compound, case, theory, minimum internuclear distance r_min(Co–C) [Å], interatomic distance d(Co-N) [Å]
gaseous Co(vtms)(CO)(NO)⁺, "doublet, rearranged, cation of: carbonyl(nitrosyl)(vinyltrimethylsilane)cobalt", ωB97X-D3(BJ), 1.931, 1.784